First-principles data

We ran optB88-vdW on Na2LaYTe3S (Pm, monoclinic) (remark: doubtful: it includes the strain energy of another functional's geometry) and found that its energy of mixing from Na2LaYS4 and Na2LaYTe4 in the P2/m structure is 36.15 meV/atom. When CsCl-type CaHg (Pm-3m, cubic) is calculated with r2SCAN meta-GGA, the volume is 26.6 Å³/atom. We ran HSE06 hybrid DFT on HgCoC4N4Se4 (I-4) (remark: doubtful: it relaxed to a cell whose proportions differ from the given one's by over 8%) and found that its calculated widest gap near the Fermi level is 3.213 eV, its calculated gap between filled and empty levels is 3.213 eV and its largest spin moment on one atom is 2.603 μB. When RbNbI6 (R-3, rhombohedral) is calculated with DFT-LDA, the energy of formation is -1.25 eV/atom. When the neutral sulfur self-interstitial in ZrMo3S5Te3 (P3m1, trigonal) (36-atom cell, chemical potentials of the pure elements) is calculated with rVV10 (remark: doubtful: the cells may differ in a second way, such as a distortion that only some of them made, so their differences needn't come from the stated change), the defect formation energy is -0.19 eV. We ran PET-OMAD-S (machine-learned potential) on Mg3HfAu4 (P4/mmm, tetragonal) and found that its shear modulus (Hill average) is 31.94 GPa, its Young's modulus (Hill average) is 85.99 GPa, its elastic constant C11 is 107.5 GPa, its elastic constant C12 is 84.81 GPa, its elastic constant C13 is 84.41 GPa and its elastic constant C33 is 117.1 GPa. When the NaO2Cl (110) surface (C2/c, monoclinic) (12.9 Å thin film) is calculated with DFT-LDA, the ionization energy is 4.87 eV. We ran DD-r2SCANH on a nitrogen-for-oxygen substitution (5-fold site) in MgLa2TiO6 (C2/m, monoclinic) (1-in-18 replacement) and found that its calculated gap between filled and empty levels is 2.767 eV, its net spin moment of the cell is 1 μB and its largest spin moment on one atom is 0.701 μB. When L12 TiAl3 is calculated with MS-PBEl, the density of states within about 0.4 eV of the Fermi level is 0.523 states/eV per atom. When Ca2O2Cl3 (C2/m, monoclinic) is calculated with MACE-MPA-0 (machine-learned potential) (remark: doubtful: it relaxed to a cell whose proportions differ from the given one's by over 8%), the bulk modulus is 24 GPa. When the MgHg2Zn2Te5 (11-20) surface (R3m, rhombohedral) (6.7 Å thin film) is calculated with MS0, the ionization energy is 5.28 eV. When a germanium-for-manganese substitution in CuMn2S4 (I4_1/amd, tetragonal) (1-in-8 replacement) is calculated with DFT (PBEsol), the substitution energy is 0.71 eV.